Calculations on AlBrTe [Pnma] with r²SCAN+D4 yield a ΔE for Br(s) release of 1.69 eV per atom and a relative mass loss Δm/m_0 for the first Br removal step of 22.7 %.
With r²SCAN+rVV10, we obtain for CsSnBr3 [P21/c] a ΔE for Br(s) release of 1.33 eV per atom and a relative mass loss Δm/m_0 for the first Br removal step of 24.4 %.
With r²SCAN+rVV10, we obtain for vacancy-ordered double perovskite Br6Cs2Sn [Fm-3m] a ΔE for Br(s) release of 1.11 eV per atom and a relative mass loss Δm/m_0 for the first Br removal step of 18.5 %.
Calculations on Br3RbSn [Pnma] with r²SCAN+rVV10 (remark: the crystal is unstable) yield a ΔE for Br(s) release of 1.27 eV per atom.
With r²SCAN+rVV10, we obtain for Br6TiTl2 [P2_1/c] a ΔE for Br(s) release of 1.36 eV per atom and a relative mass loss Δm/m_0 for the first Br removal step of 8.5 %.
With r²SCAN+rVV10, we obtain for Br6K2Ti [P2_1/c] a ΔE for Br(s) release of 1.35 eV per atom and a relative mass loss Δm/m_0 for the first Br removal step of 13.2 %.
Calculations on Br3TaTe [P2/c] with r²SCAN+D4 (remark: the crystal is unstable) yield a ΔE for Br(s) release of 0.91 eV per atom.